{"compound": "Bi1 F8 K1 Sn2", "space_group": "P2/m", "method": "r2SCAN+SOC", "SOC-induced valence-band spin splitting [meV]": 0.00, "coefficient α of the SOC-induced valence-band spin splitting [eV Å]": 0.00, "spin splitting Δ_CB [meV]": 0.00, "coefficient α of the linear-in-k spin splitting in the conduction band [eV Å]": 0.00}
{"compound": "K2VH2F8", "space_group": "P21/c", "method": "r2SCAN+U", "local magnetic moment on V [μ_B]": 0.78}
{"compound": "Cl2 Cu3 F6 Ge1", "space_group": "C2/m", "method": "r2SCAN+U", "PDOS(E_F) of copper 3d orbitals per eV per atom of Cu": 0.57, "PDOS(E_F) of germanium 4s orbitals per eV per atom of Ge": 0.002, "PDOS(E_F) of germanium 4p orbitals per eV per atom of Ge": 0.003, "PDOS(E_F) of chlorine 3p orbitals per eV per atom of Cl": 0.22, "PDOS(E_F) of fluorine 2p orbitals per eV per atom of F": 0.026}
{"compound": "Cu1 Nd1 O8 W2", "space_group": "P-1", "method": "HSE06 hybrid DFT", "remark": "4f levels left out", "theoretical E_gap [eV]": 2.52}